Computed values

substrate-free ZrO₂ film with a thickness of 6 cation layers, cut parallel to the (100) plane of the polar Pca21 crystal, polar axis ∥ c, uncapped, 1×2 cell, Zr-site Lu doping in the first subsurface cation plane, 2 Lu and 1 O vacancy per 51 Å² | r²SCAN+rVV10 (remark: this method missed its lab check; the doped film is only metastable; the doped film is only metastable with the dopants in the middle; includes a rearrangement of a face with the dopants in the middle) | segregation energy of Lu from the film's middle, negative if favorable: -0.099 eV per Lu